Computed values

- Rb₂Pb₂O₃ (No. 155): r2SCAN+rVV10 atomic volume 24 Å³ per atom
- Sr₃SbO (No. 221): DFT (PBE) formation enthalpy -1.5 eV atom⁻¹
- Rb₂NiPtF₆ (No. 123): r2SCAN linear response, mean field mean-field Néel temperature T_N from linear-response theory 726 K
- LuBiF₆ (No. 67): DFT (r2SCAN) atomic volume 14 Å³ per atom
- Ag2PtBr4 (Cmce): r2SCAN+rVV10 magnetic moment 0.0 μB per atom
- YThFe₄Ge₂Si₂ (No. 123): DFT (r2SCAN) (remark: the magnetic order is undecided) maximum local magnetic moment 2.76 Bohr magnetons, magnetization 0.00 T, unsigned degree of spin polarisation at EF 0.0 %, ferromagnetic stabilization energy relative to the lowest competing magnetic order -3.3 meV per magnetic atom
- TlV2F6 (C2/m): r2SCAN+U density ρ 4.81 g/cm^3, ΔE vs. competing phases -8 meV/atom, total density of states (TDOS) at EF 0.21 per eV per atom
- ReO3Cl (C2/m), no spin: r2SCAN+rVV10 formation enthalpy -1.4 eV atom⁻¹
- Cs₂AgTaS₄ (No. 5), start: r²SCAN: G₀W₀@r2SCAN min. Eg^dir (G0W0, r2SCAN start) 4.27 eV, r2SCAN-based G0W0 direct–fundamental gap difference 0.16 eV
- SrPt3Si2 (P6/mmm): DFT (r2SCAN) density ρ 11.45 g/cm^3, ΔE vs. competing phases 39 meV/atom, E_coh 5.59 eV atom⁻¹, total density of states (TDOS) at EF 0.60 per eV per atom
- K2NiF4-type Rb₂ZnF₄: DFT (r2SCAN) computed VBM–CBM gap 5.2 eV
- RbZnSb (P4/nmm): DFT (r2SCAN) atomic volume 31 Å³ per atom